DFT results

We ran HSE06 + Boltzmann transport with a constant mean free path on C15b AuBe₅ (r2SCAN structure) (remark: the same calculation in r2SCAN missed its lab check) and found that its ordinary low-field Hall coefficient RH at 295 K (negative for electrons) is -1.43 ×10⁻¹⁰ m³/C.
When the reaction N-H* + Hf(NO3)4 → N-Hf(NO3)3* + HNO3 at a full inhibitor layer of acetic acid (bound by AcOH + NH2* → C2H3O2* + NH3; 4.3 per nm²) on amorphous Si3N4 with 4.3 NH2 and 4.3 NH per nm² (1.16 nm² cell) is calculated with rev-vdW-DF2//r²SCAN+rVV10 (remark: not checked against measurements; from a constrained structure, not a true saddle; its edge-sharing tetrahedra may be unusually reactive; one patch of a glass that a learned potential made; the slab has a lower form), the ΔETS (vs. separated reactants) is 0.80 eV, the activation energy Ea referenced to the adsorbed state is 1.90 eV and the change in transition-state energy on inhibition, inhibited minus uninhibited, most favourable site on each surface is 1.36 eV.
When PhSH adsorbed on Si0.5Ge0.5(100)-(2×1), with one H on each dimer atom (coverage 0.82 per nm², intact) is calculated with ωB97M-V//r²SCAN+rVV10 (remark: not checked against measurements; one random arrangement of the alloy), the adsorption energy, defined as E(adsorbate/surface) − E(surface) − E(free adsorbate) is -0.52 eV.
When ZrTi₂Ni₉ in R3̄m (r2SCAN structure) is calculated with LAK, the ballistic conductance per unit area across the (0001) plane is 0.187 ×10¹⁵ S/m², the ballistic conductance per unit area across the (101̄0) plane is 0.112 ×10¹⁵ S/m², the ballistic conductance per unit area across the (112̄0) plane is 0.110 ×10¹⁵ S/m² and the ballistic conductance per unit area across the (101̄1) plane is 0.118 ×10¹⁵ S/m².
When the Si-N pair (Si_Hf–N_O) in monoclinic hafnium oxide (charge 0, spin 1/2, on the O site with 4 Hf at a mean 2.20 Å, about C1 symmetry, nucleus: Hf with 6 O at 2.03 to 2.23 Å and 1 N at 2.44 Å, 2.44 Å from the atom with the most spin) is calculated with HSE06 (remark: this charge is never the stable one; the isotropic part lacks core polarization), the ¹⁷⁷Hf Fermi contact hyperfine interaction is -0.74 MHz and the b(¹⁷⁷Hf) in A∥ = a + 2b is 2.66 MHz.
When isolated Sr atom on substrate-free 1H-TaS₂ single layer with a through-thickness S divacancy, one S atom missing from each face at the same lateral site (at the transition state for passing through) is calculated with rev-vdW-DF2, the vertical distance from the sheet midplane is 0.04 Å, the Bader charge on the Sr atom is 1.30 e, the Hirshfeld magnetic moment of Sr is 0.00 μB, the total magnetic moment is 0 μB, the nearest-neighbour Sr–S distance is 2.78 Å and the nearest-neighbour Sr–Ta distance is 3.13 Å.
When the initial uptake of (cyclopentadienyl)tris(dimethylamido)hafnium after the inhibitor butanoic acid (100 Pa; a full layer wherever it stays) on bare Ru(0001) versus amorphous HfO2 with 6.7 OH per nm² (precursor at 10 Pa) is calculated with transition-state theory on r²SCAN+rVV10 (no better than guessing on published processes) (remark: this method missed its lab check on sticking probabilities; first steps on ideal surfaces, not a film's selectivity; one patch of a glass that a learned potential made; this approach missed its lab check on selectivity; uptake on HfO2 may be too low; uptake on Ru(0001) is rough), the log10 of the ratio of the uptake rate on Ru(0001) to that on HfO₂ at 150 °C is -30.9 and the log10 of the ratio of the uptake rate on Ru(0001) to that on HfO₂ at 250 °C is -24.9.
When a C atom (bonded to 3 H and C; one of 3 alike) of intact adsorbed NEt3 on Ru(0001)-(2×2) with 0.25 ML of O in hcp sites (coverage 0.99 per nm²) is calculated with PBEsol ΔSCF on r²SCAN+rVV10 geometries (remark: its lab check passed, but had no case like this; the hole is probably overscreened in this small cell), the C 1s core-level binding energy (CLBE, Fermi-level reference, aligned to one measured peak) is 284.96 eV.
We ran r²SCAN+rVV10 on the reaction Si-N + HF → Si-F + H-N of one molecule with one Si-N bond in amorphous Si2N2O (at one 1.73 Å bond picked for a low transition state, with the attacked Si bonded to 3 O and 1 N, and the leaving N to 3 Si at angles of 116° and 123° to the bond, at the transition state) (remark: a learned potential made the glass; other bonds change too; the highest of 2 saddles; the attacked bond doesn't fully break) and found that its wavenumber of the imaginary mode with the remaining glass immobilised is 274 1/cm, its Si–N distance for the scissile bond (attacked to departing atom) is 1.82 Å, its r(Si_attacked–F_molecule) is 2.64 Å, its F–H distance (F from the molecule, H the transferred atom) is 1.19 Å and its N(leaving)–H(transferred) distance is 1.27 Å.
When tricarbonyl(2,3-dimethylbutadiene)ruthenium adsorbed on amorphous TiO₂ film surface with an areal OH density of 4.1/nm² (1.46 nm² cell, gas at 10 Pa) is calculated with transition-state theory on ωB97M-V//r²SCAN+rVV10 (remark: not checked against measurements; its electronic state is in doubt; one patch of a glass that a learned potential made), the log10 of the equilibrium fractional coverage by the intact molecule at 250 °C, ignoring reactions is -4.9.
We ran optB88-vdW//rev-vdW-DF2 on the surface reaction Al(CH₃)₃(ads) → Al(CH₃)₂(ads) + CH₃(ads) on Al/Sc-terminated Al₃Sc(111) with preadsorbed Sc at a coverage of 10.3 nm⁻² (1.16 nm² cell) (remark: the same calculation in rev-vdW-DF2 missed its lab check on clean surfaces' barriers; the surface itself rearranges; the program warned about an electronic state; the barrier may be too high, as the path starts above the reactants' lowest state) and found that its forward activation barrier from the adsorbed reactant is 0.52 eV.
When ScRu2 in P63/mmc (r2SCAN structure) is calculated with r2SCAN, the resistivity–mean free path product for transport along a, constant-λ approximation is 13.8 ×10⁻¹⁶ Ω m², the ρ₀λ product along c (constant mean free path approximation) is 6.60 ×10⁻¹⁶ Ω m² and the ρλ product (constant mean free path, from the direction-averaged conductivity) is 10.1 ×10⁻¹⁶ Ω m².
When SiH3(NMe2) adsorbed on bare RuAl(110) (coverage 1.00 per nm², reacted: split into SiC2H7N (on Al and Ru) and 2 × H (on Ru), 2 Si-H bonds opened) is calculated with vdW-DF2 (remark: the same calculation in r2SCAN+rVV10 missed its lab check; other products may be lower), the reactive adsorption energy from the gas (negative if exothermic) is -1.98 eV.
When clean monoclinic ZrO₂(1̄11) substrate after SiH₂ adsorption (coverage 0.75 per nm², intact) is calculated with ωB97M-V//r²SCAN+rVV10 (remark: not checked against measurements; a bond of the surface opens), the adsorption energy, defined as E(adsorbate/surface) − E(surface) − E(free adsorbate) is -1.82 eV.
When the gas-phase dissociative ionization e⁻ + Ir(EtCp)(C2H4) → Ir(C2H4) + EtCp⁺ + 2 e⁻ is calculated with PBE0-D3(BJ)//ωB97X-D3(BJ) (remark: not checked against measurements; a ground state's spin is unsure), the 0 K thermochemical threshold energy is 11.79 eV.
When the homogeneous gas reaction SiHCl₃ + SiCl₃ → SiHCl₂ + SiCl₄ (abstraction route) is calculated with ωB97X-D3(BJ), the internuclear separation of the reacting Si–Cl bond in the first reactant is 2.03 Å, the Mayer bond order of the first reactant's reacting silicon–chlorine bond is 1.22 and the Hirshfeld stockholder charge of the first reactant's silicon atom is 0.35 e.